Crystal	Space group	Case	Method	Remark	Result
CuMgHgAlSe4	I-4	-	r2SCAN+rVV10	-	mean atomic volume 24 Å³/atom
Pd$_{5}$As$_{3}$	Amm2, no. 38	-	r2SCAN+rVV10	-	heat of formation -0.3 eV per atom
Ra$_{2}$RhO$_{5}$	Pnma, no. 62	-	DFT-r2SCAN	-	mean atomic volume 16 Å³/atom
Fe$_{3}$RhAl$_{4}$	P4/mmm, no. 123	(103)-oriented surface	DFT-r2SCAN	-	surface energy per unit area 2.1 J/m2
PtRh2Se5	P-1	-	r2SCAN+rVV10	-	magnetic moment per atom 0.0 μB per atom
CuMgV$_{2}$O$_{6}$	P2$_{1}$/c, no. 14	-	r2SCAN+U	the magnetic order is undecided	maximum atomic magnetic moment μ$_{max}$ 0.80 μ_B; net magnetization 0.11 T; energy change from FM to the most stable non-FM ordering 1 meV per magnetic atom
Au2Ir2Te5	P21/m	-	r2SCAN+rVV10	-	ρ$_{calc}$ 10.99 g/cm^3; energy relative to competing phases 57 meV atom⁻¹; E$_{coh}$ 4.12 eV per atom; total density of states (TDOS) at E$_{F}$ 0.40 per eV per atom
Nb$_{4}$Mn$_{6}$ZnGa	P-3m1, no. 164	-	DFT-PBEsol	-	ρ$_{calc}$ 8.79 g/cm^3; energy relative to competing phases 44 meV atom⁻¹; total density of states (TDOS) at E$_{F}$ 1.28 per eV per atom